Crystal & Space group & Theory & Remark & Result \\
\hline
Rb4MoSe3S & R3m & PET-OMat-S (machine-learned potential) & - & G$_{Hill}$ 6.50 GPa; VRH-averaged elastic modulus E 16.44 GPa; highest zone-center phonon frequency of the computed cell 364.6 1/cm; enthalpy of mixing ΔH$_{mix}$ from the P$\bar{4}$3m end members Rb$_4$MoS$_4$ and Rb$_4$MoSe$_4$ 0.064 meV/atom; Voigt-Reuss-Hill Poisson ratio ν$_{VRH}$ 0.266; v$_L$ (polycrystal) 2.418 km s⁻¹ \\
YNbPd & #107 & PET-OMat-S (machine-learned potential) & - & G$_{Hill}$ 37.18 GPa; VRH-averaged elastic modulus E 98.67 GPa; c$_{11}$ 147.1 GPa; c$_{12}$ 46.56 GPa; c$_{13}$ 85.20 GPa; c$_{33}$ 131.8 GPa \\
ordered InSe$_{0.5}$S$_{0.5}$ & #160 & PET-OMat-S+D3(BJ) (machine-learned potential) & - & G$_{Hill}$ 13.96 GPa; VRH-averaged elastic modulus E 35.99 GPa; c$_{11}$ 72.49 GPa; c$_{12}$ 21.74 GPa; c$_{13}$ 12.64 GPa; c$_{33}$ 35.71 GPa \\
ordered Ba$_{0.5}$Sr$_{0.5}$F$_2$ & #166 & DFT-PBE & - & G$_{Hill}$ 26.10 GPa; VRH-averaged elastic modulus E 68.21 GPa; c$_{11}$ 90.17 GPa; c$_{12}$ 42.35 GPa; c$_{13}$ 42.40 GPa \\
Fe$_5$Co$_4$Ni & #123 & SevenNet-l3i5 (machine-learned potential) & doubtful: it relaxed to a cell whose proportions differ from the given one's by over 8% & G$_{Hill}$ 63.48 GPa; VRH-averaged elastic modulus E 165.0 GPa; c$_{11}$ 170.8 GPa; c$_{12}$ 91.36 GPa; c$_{13}$ 157.6 GPa; c$_{33}$ 243.3 GPa \\
ZrSiC$_2$ & #160 & SevenNet-l3i5 (machine-learned potential) & - & G$_{Hill}$ 50.90 GPa; VRH-averaged elastic modulus E 137.3 GPa; c$_{11}$ 259.9 GPa; c$_{12}$ 109.2 GPa; c$_{13}$ 87.50 GPa; c$_{33}$ 268.9 GPa \\
ZrTiSi2 & Pmn21 & PET-MAD-S 1.6 (machine-learned potential) & - & G$_{Hill}$ 91.01 GPa; VRH-averaged elastic modulus E 222.0 GPa \\
Zr$_3$Si$_3$N$_8$ & #166 & PET-OMat-S (machine-learned potential) & - & G$_{Hill}$ 59.34 GPa; VRH-averaged elastic modulus E 162.7 GPa; c$_{11}$ 285.4 GPa; c$_{12}$ 183.2 GPa; c$_{13}$ 138.6 GPa; c$_{33}$ 405.6 GPa \\
Al$_6$GaBAs$_8$ & #156 & MACE-MPA-0 (machine-learned potential) & - & G$_{Hill}$ 32.37 GPa; VRH-averaged elastic modulus E 85.41 GPa; c$_{11}$ 123.7 GPa; c$_{12}$ 62.32 GPa; c$_{13}$ 45.25 GPa; c$_{33}$ 156.5 GPa \\
ordered In$_{0.5}$Ga$_{0.5}$S & #156 & MACE-MPA-0+D3(BJ) (machine-learned potential) & - & G$_{Hill}$ 19.43 GPa; VRH-averaged elastic modulus E 47.81 GPa; c$_{11}$ 80.36 GPa; c$_{12}$ 26.78 GPa; c$_{13}$ 0.87 GPa; c$_{33}$ 58.66 GPa \\
Au$_3$AgCu$_2$Sn$_2$ & #6 & PET-OMAD-S (machine-learned potential) & - & G$_{Hill}$ 19.96 GPa; VRH-averaged elastic modulus E 56.22 GPa; highest zone-center phonon frequency of the computed cell 171.2 1/cm; Voigt-Reuss-Hill Poisson ratio ν$_{VRH}$ 0.408; v$_L$ (polycrystal) 3.160 km s⁻¹; transverse elastic wave velocity in the polycrystal 1.244 km s⁻¹ \\
In$_3$Al$_2$P$_3$As$_2$ & #160 & PET-MAD-S 1.6 (machine-learned potential) & - & G$_{Hill}$ 32.48 GPa; VRH-averaged elastic modulus E 83.70 GPa; c$_{11}$ 113.6 GPa; c$_{12}$ 44.76 GPa; c$_{13}$ 36.63 GPa; c$_{33}$ 130.6 GPa \\
IrNiGe$_2$ & #31 & PET-OMat-S (machine-learned potential) & - & G$_{Hill}$ 63.27 GPa; VRH-averaged elastic modulus E 165.8 GPa; Voigt-Reuss-Hill Poisson ratio ν$_{VRH}$ 0.310; v$_L$ (polycrystal) 4.584 km s⁻¹; transverse elastic wave velocity in the polycrystal 2.405 km s⁻¹; Debye temperature derived from elastic moduli 324.5 K \\
Ni$_2$Ag$_3$ & #12 & EAM (force field) & - & G$_{Hill}$ 34.45 GPa; VRH-averaged elastic modulus E 93.84 GPa \\
ReSb$_4$ & #2 & PET-OMAD-S (machine-learned potential) & - & G$_{Hill}$ 36.06 GPa; VRH-averaged elastic modulus E 94.08 GPa \\
GaBP$_2$ & #160 & DFT (LDA) & - & G$_{Hill}$ 84.06 GPa; VRH-averaged elastic modulus E 203.4 GPa; c$_{11}$ 222.3 GPa; c$_{12}$ 54.36 GPa; c$_{13}$ 53.00 GPa \\